formula; symmetry; system; method; E_vac − E_VBM [eV]
Li₂SrSe₂(11-20) surface; No. 164; 12.9-Å-thick slab; r2SCAN; 5.00
V₃PO₇(11-20) surface; No. 160; 4.0-Å-thick slab; HSE06; 4.82
GaTaO₄(001) surface; No. 12; 19.1-Å-thick slab; SOGGA; 6.86
CsO₃Br(11-20) surface; No. 160; 12.9-Å-thick slab; PBEsol; 6.59